HSE06-D3(BJ) on r2SCAN+rVV10 geometries run on 5L-WS₂ in the AbA/BcB/AbA/BaB/AbA stacking configuration, sites labeled bottom to top, uppercase for anions and lowercase for cations (remark: not checked against measurements) finished: electrostatic potential step (vacuum above minus below) = 1.0 mV, out-of-plane 2D polarization (positive upward) = 0.009 pC/m
HSE06-D3(BJ) on r2SCAN+rVV10 geometries run on a bilayer of WSSe (S-W-Se from the bottom) on MoSe2 in AbA BcB stacking, sites lettered from the bottom, anions in capitals, strained to a common lattice (remark: not checked against measurements) finished: electrostatic potential step (vacuum above minus below) = 657.7 mV
HSE06-D3(BJ) on r2SCAN+rVV10 geometries run on a 3-layer stack of H-MoTe2 in AbA BcB CaC stacking, sites lettered from the bottom, anions in capitals (remark: not checked against measurements) finished: electrostatic potential step (vacuum above minus below) = -103.7 mV, out-of-plane 2D polarization (positive upward) = -0.918 pC/m
HSE06-D3(BJ) on r2SCAN+rVV10 geometries run on an antiparallel bilayer of CdI2-type PbCl2 on InSe midway between AbbA BaC and AbbA CbA stacking, sites lettered from the bottom, anions in capitals, strained to a common lattice (remark: not checked against measurements) finished: electrostatic potential step (vacuum above minus below) = 56.4 mV